Simulation summary

Compound & System & Functional & Remark & Ionisation energy from the bulk band edge (face with the higher vacuum level) [eV] & Depth of the bulk valence band maximum below the lower of the two surface vacuum levels [eV] \\
\hline
free-standing (110) slab of monoclinic (P21/c) Hf0.5Zr0.5O2 with 12 cation layers & alternating Hf and Zr planes, bare surfaces & one-shot HSE06 on r2SCAN+rVV10 orbitals and geometries & this method missed its lab check; the k-mesh can miss a band edge & 6.95 & 6.84 \\